Calculated properties

Q: What does r2SCAN+U give for Ca2CrWO6 (space group P21/c)?
A: The computed lowest direct bandgap is 1.09 eV.